Calculated properties

InGaZnO$_4$ (amorphous, quench rate = 3 K/ps), Ga atom (neighbours O at 1.84, 1.84, 1.86 and 1.90 Å; nearest metal Zn at 3.08 Å; 3.13 Å from the defect) at an O vacancy (charge +2; the missing O was bonded to 1 Ga and 2 Zn; nearest metals Ga at 2.0 Å, Zn at 2.1 Å, Zn at 2.7 Å, Ga at 3.1 Å and Ga at 3.1 Å) | HSE06 ΔSCF on r2SCAN geometries (remark: not checked against measurements; a learned potential made the glass; the structure isn't a minimum in HSE06; includes a lasting rearrangement of the glass; without the cell's charged background, about 0.2 eV higher per unit of positive charge) | Ga 2p BE shift vs. mean Ga BE of the defect-free film -0.46 eV
ordered Hf$_{0.5}$Zr$_{0.5}$O$_2$ (space group Pc), v$_{\mathrm{O}}$–Ga$_{\mathrm{Hf}}$, polar orthorhombic phase, Hf and Zr in alternate (001) planes, charge -1, on the O site with 2 Hf at 2.04 to 2.14 Å and 1 Zr at 2.17 Å, atom: Ga with 3 O at 2.00 to 2.28 Å, part of the defect | r2SCAN ΔSCF (remark: such values missed their lab check, which had only other elements) | Ga 2p core-level shift with respect to Ga_Hf in the -1 charge state -0.53 eV | Ga 2p BE shift due to initial-state effects, relative to the Ga-on-Hf defect at q = -1 -0.14 eV | final-state screening term in ΔE$_B$(Ga 2p) relative to Ga_Hf(q = -1) -0.39 eV